Simulation summary

InSn7 (I-42m, No. 121) by DFT-LDA => electronic density of states near the Fermi level (within about 0.2 eV) 0.428 states/eV per atom
Hf2Ge (I4/mcm, No. 140) by MS0 => electronic density of states near the Fermi level (within about 0.2 eV) 0.366 states/eV per atom
CuSnBi (P6_3mc, No. 186), pressure: 4 GPa by DFT (PBEsol) => electronic density of states near the Fermi level (within about 0.2 eV) 0.424 states/eV per atom
HfMoGaC (P-3m1, No. 164) by DFT (PBEsol) => electronic density of states near the Fermi level (within about 0.2 eV) 0.317 states/eV per atom, arithmetic mean of the Voigt and Reuss shear moduli 116.7 GPa, Young's modulus (Voigt–Reuss–Hill average) 287.2 GPa, elastic constant C11 324.3 GPa, elastic constant C12 101.6 GPa, elastic constant C13 114.3 GPa
Ta2V3Fe (R-3m, No. 166) by r2SCAN meta-GGA => electronic density of states near the Fermi level (within about 0.2 eV) 0.816 states/eV per atom
Ti5Te (Cmmm, No. 65), pressure: 16 GPa by DFT-LDA => electronic density of states near the Fermi level (within about 0.2 eV) 1.305 states/eV per atom
HfNbAsP (P6_3mc, No. 186), at the lattice parameters of HfZrAsP by MS2 => electronic density of states near the Fermi level (within about 0.2 eV) 0.471 states/eV per atom
IrCu3 (P6_3/mmc, No. 194) by DFT (PBEsol) => electronic density of states near the Fermi level (within about 0.2 eV) 0.945 states/eV per atom
AgNi2In (P6_3/mmc, No. 194), at the lattice parameters of MgNi2In by DFT (PBEsol) (remark: doubtful: the average over energy may be far from the value at the Fermi level itself, and can even change the other way) => electronic density of states near the Fermi level (within about 0.2 eV) 0.656 states/eV per atom
Pt5ZnSe (P4/mmm, No. 123) by HSE06 hybrid DFT => electronic density of states near the Fermi level (within about 0.2 eV) 0.145 states/eV per atom
ZnTiTa (P4/nmm, No. 129) by TPSS => electronic density of states near the Fermi level (within about 0.2 eV) 0.754 states/eV per atom
Ti4C3 (I4/mmm, No. 139) by MS1 => electronic density of states near the Fermi level (within about 0.2 eV) 0.355 states/eV per atom